Simulation summary

| formula | method | remark | result |
|---|---|---|---|
| P on N's site beside a vacancy of N in free-standing monolayer h-BN | r2SCAN+rVV10 | depends on the cell's size; not checked against measurements | formation energy when neutral (from black P and N2 gas) 10.91 eV |
| F on S's site beside a vacancy of S in the same plane in free-standing monolayer 2H-WS2 | r2SCAN+rVV10 | not checked against measurements | formation energy when neutral (from F2 gas and α-S) 2.63 eV |
| As adsorbed on free-standing single-layer 2H-MoS2 | rev-vdW-DF2 | the same atoms are lower as another defect; not checked against measurements | formation energy when neutral (from solid As) 2.54 eV |
| C on Te's site beside a vacancy of Te across the layer in free-standing monolayer 2H-MoTe2 | HSE06 | not checked against measurements | formation energy when neutral (from graphite and solid Te) 3.83 eV |